First-principles data

Within r2SCAN meta-GGA, orthorhombic titanium disilicide in Fddd (C54, cell axes b < a < c, all-round equal tensile stress) (remark: past the first instability in r2SCAN) is found to have a strain energy (at 9% mean linear strain) of 342.2 meV/atom.

Ordered Ti-for-Ru substitution (1 per 16 Ru sites) in ruthenium metal in P63/mmc (Ru15Ti (P-6m2), uncharged cell, stretched in the [0001] direction with all other strains free to relax) was studied in r2SCAN meta-GGA (remark: run without spin, though a magnetic state lies lower at the highest stress), where its strain energy (at 15% tensile strain) equals 324.1 meV/atom.

hexagonal zirconium in P63/mmc (shear plane (10-10), shear direction [-12-10], remaining stresses zero) was studied in r2SCAN meta-GGA, where its strain energy (at 1.4% shear strain) equals 0.6 meV/atom, its strain energy (at 3.5% shear strain) equals 3.9 meV/atom, its strain energy (at 5.2% shear strain) equals 8.8 meV/atom, its strain energy (at 6.1% shear strain) equals 11.8 meV/atom, its strain energy (at 7% shear strain) equals 15.3 meV/atom and its strain energy (at 7.9% shear strain) equals 19.0 meV/atom.

hexagonal AuSn in P63/mmc (NiAs structure, under uniaxial tensile stress along [0001]) was studied in r2SCAN meta-GGA, where its strain energy (at 10% tensile strain) equals 41.5 meV/atom.

Within r2SCAN meta-GGA, hexagonal rhenium in P63/mmc (under uniaxial tension along [10-10], all other stress components relaxed) (remark: in r2SCAN the structure is unstable, or nearly so, even before it's strained) is found to have a strain energy (at 1% tensile strain) of 2.1 meV/atom, a strain energy (at 2.5% tensile strain) of 12.9 meV/atom, a strain energy (at 5% tensile strain) of 48.0 meV/atom, a strain energy (at 7.5% tensile strain) of 99.2 meV/atom, a strain energy (at 10% tensile strain) of 162.4 meV/atom and a strain energy (at 12.5% tensile strain) of 236.4 meV/atom.

cubic barium tin oxide in Pm-3m (cubic perovskite structure, stretched along [100] with the remaining stresses relaxed to zero) was studied in r2SCAN meta-GGA, where its strain energy (at 1% tensile strain) equals 1.0 meV/atom, its strain energy (at 2.5% tensile strain) equals 6.2 meV/atom and its strain energy (at 5% tensile strain) equals 23.1 meV/atom.

hexagonal zinc(II) oxide in P63mc (wurtzite phase, strained uniaxially along the (10-10) normal, zero transverse strain) was studied in r2SCAN meta-GGA, where its strain energy (at 16.5% tensile strain) equals 185.3 meV/atom, its strain energy (at 18% tensile strain) equals 213.8 meV/atom and its strain energy (at 21% tensile strain) equals 257.6 meV/atom.

CdTe in F-43m (in shear on (111) along [-1-12], other stresses relaxed) was studied in r2SCAN meta-GGA, where its strain energy (at 21% shear strain) equals 61.1 meV/atom and its strain energy (at 24.5% shear strain) equals 84.8 meV/atom.

Within r2SCAN meta-GGA, rhombohedral LN in R3c (LiNbO3-type, uniaxial compression along [0001], other stress components relaxed) (remark: past the first instability in r2SCAN) is found to have a strain energy (at 16% compressive strain) of 190.9 meV/atom.

Within r2SCAN meta-GGA, cubic gallium antimonide in F-43m (under uniaxial tension along [100], all other stress components relaxed) is found to have a strain energy (at 15% tensile strain) of 128.9 meV/atom, a strain energy (at 17.5% tensile strain) of 172.6 meV/atom, a strain energy (at 20% tensile strain) of 220.6 meV/atom, a strain energy (at 22.5% tensile strain) of 271.7 meV/atom, a strain energy (at 25% tensile strain) of 324.9 meV/atom and a strain energy (at 27.5% tensile strain) of 379.6 meV/atom.

Within r2SCAN meta-GGA, hexagonal indium(III) phosphide in P63mc (wurtzite-type, stretched along [0001] with transverse and shear stresses relaxed to zero) is found to have a strain energy (at 1% tensile strain) of 0.9 meV/atom, a strain energy (at 2.5% tensile strain) of 5.9 meV/atom, a strain energy (at 5% tensile strain) of 23.1 meV/atom, a strain energy (at 7.5% tensile strain) of 50.4 meV/atom, a strain energy (at 10% tensile strain) of 86.5 meV/atom and a strain energy (at 12.5% tensile strain) of 129.4 meV/atom.

Within r2SCAN meta-GGA, cubic scandium trialuminide in Pm-3m (L12, (110)[1-10] shear, remaining stress components relaxed to zero) is found to have a strain energy (at 19.2% shear strain) of 134.0 meV/atom and a strain energy (at 21% shear strain) of 153.7 meV/atom.

Within r2SCAN meta-GGA, cubic barium fluoride in Fm-3m (cubic fluorite phase, [100] tensile loading, zero lateral and shear stresses) is found to have a strain energy (at 1% tensile strain) of 0.4 meV/atom, a strain energy (at 2.5% tensile strain) of 2.5 meV/atom, a strain energy (at 5% tensile strain) of 10.0 meV/atom, a strain energy (at 7.5% tensile strain) of 22.6 meV/atom, a strain energy (at 10% tensile strain) of 40.3 meV/atom and a strain energy (at 12.5% tensile strain) of 63.3 meV/atom.

BAs in F-43m (in uniaxial strain normal to (111), lateral lattice held) was studied in r2SCAN meta-GGA, where its strain energy (at 16.5% tensile strain) equals 270.9 meV/atom and its strain energy (at 18% tensile strain) equals 304.5 meV/atom.

Within r2SCAN meta-GGA, V in Im-3m (in tension along [100], other stresses relaxed) (remark: past the first instability in r2SCAN) is found to have a strain energy (at 7.5% tensile strain) of 34.6 meV/atom, a strain energy (at 10% tensile strain) of 58.4 meV/atom, a strain energy (at 12.5% tensile strain) of 86.7 meV/atom, a strain energy (at 15% tensile strain) of 118.3 meV/atom, a strain energy (at 17.5% tensile strain) of 151.4 meV/atom and a strain energy (at 18.8% tensile strain) of 167.8 meV/atom.

Within r2SCAN meta-GGA, rhombohedral germanium monotelluride in R3m (polar rhombohedral structure, in uniaxial strain normal to (0001), lateral lattice held) is found to have a strain energy (at 15% tensile strain) of 32.4 meV/atom, a strain energy (at 18% tensile strain) of 41.6 meV/atom, a strain energy (at 21% tensile strain) of 50.6 meV/atom and a strain energy (at 24% tensile strain) of 59.5 meV/atom.

ZrO2 in P42/nmc (tetragonal structure, in tension along [100], other stresses relaxed) was studied in r2SCAN meta-GGA (remark: past the first instability in r2SCAN), where its strain energy (at 32.5% tensile strain) equals 431.6 meV/atom, its strain energy (at 35% tensile strain) equals 479.2 meV/atom, its strain energy (at 37.5% tensile strain) equals 526.6 meV/atom and its strain energy (at 40% tensile strain) equals 573.3 meV/atom.

Ordered Zn-for-Cu substitution (1 per 16 Cu sites) in copper in Fm-3m (charge-neutral Cu15Zn supercell (Im-3m) under uniaxial tensile stress along [110]) was studied in r2SCAN meta-GGA, where its strain energy (at 1% tensile strain) equals 0.5 meV/atom, its strain energy (at 2.5% tensile strain) equals 2.9 meV/atom, its strain energy (at 5% tensile strain) equals 9.9 meV/atom, its strain energy (at 6.2% tensile strain) equals 14.2 meV/atom, its strain energy (at 7.5% tensile strain) equals 18.6 meV/atom and its strain energy (at 8.1% tensile strain) equals 20.8 meV/atom.

Within r2SCAN meta-GGA, rhombohedral platinum cobalt oxide in R-3m (delafossite structure, in shear on (0001) along [0-110], other stresses relaxed) (remark: run without spin, though a magnetic state lies lower at the highest stress) is found to have a strain energy (at 1.4% shear strain) of 0.5 meV/atom, a strain energy (at 3.5% shear strain) of 3.3 meV/atom, a strain energy (at 7% shear strain) of 13.4 meV/atom, a strain energy (at 10.5% shear strain) of 30.6 meV/atom, a strain energy (at 14% shear strain) of 55.3 meV/atom and a strain energy (at 17.5% shear strain) of 88.0 meV/atom.

Within r2SCAN meta-GGA, tetragonal indium in I4/mmm (body-centred tetragonal structure, in shear on (011) along [11-1], other stresses relaxed) (remark: in r2SCAN the structure is unstable, or nearly so, even before it's strained) is found to have a strain energy (at 4.8% shear strain) of 0.7 meV/atom.

cubic aluminum antimonide in F-43m (under uniaxial tension along [110], all other stress components relaxed) was studied in r2SCAN meta-GGA, where its strain energy (at 1% tensile strain) equals 0.8 meV/atom, its strain energy (at 2.5% tensile strain) equals 4.7 meV/atom, its strain energy (at 5% tensile strain) equals 18.1 meV/atom, its strain energy (at 7.5% tensile strain) equals 38.8 meV/atom, its strain energy (at 10% tensile strain) equals 65.7 meV/atom and its strain energy (at 12.5% tensile strain) equals 97.9 meV/atom.

hexagonal tungsten carbide in P-6m2 (WC structure, strained along the (11-20) normal, in-plane lattice vectors fixed) was studied in r2SCAN meta-GGA, where its strain energy (at 18% tensile strain) equals 519.8 meV/atom, its strain energy (at 21% tensile strain) equals 663.3 meV/atom, its strain energy (at 24% tensile strain) equals 812.5 meV/atom, its strain energy (at 27% tensile strain) equals 964.6 meV/atom, its strain energy (at 30% tensile strain) equals 1117.2 meV/atom and its strain energy (at 33% tensile strain) equals 1268.4 meV/atom.

hexagonal silicon in P63/mmc (hexagonal-diamond structure, in shear on (10-10) along [-12-10], other stresses relaxed) was studied in r2SCAN meta-GGA, where its strain energy (at 1.4% shear strain) equals 0.9 meV/atom, its strain energy (at 3.5% shear strain) equals 5.6 meV/atom, its strain energy (at 7% shear strain) equals 22.3 meV/atom, its strain energy (at 10.5% shear strain) equals 48.9 meV/atom, its strain energy (at 14% shear strain) equals 83.5 meV/atom and its strain energy (at 17.5% shear strain) equals 124.9 meV/atom.

cubic platinum dialuminide in Fm-3m (fluorite structure, (111)[11-2] shear, other stress components relaxed) was studied in r2SCAN meta-GGA, where its strain energy (at 1.4% shear strain) equals 0.4 meV/atom, its strain energy (at 3.5% shear strain) equals 2.7 meV/atom, its strain energy (at 7% shear strain) equals 11.4 meV/atom, its strain energy (at 10.5% shear strain) equals 26.9 meV/atom and its strain energy (at 14% shear strain) equals 48.7 meV/atom.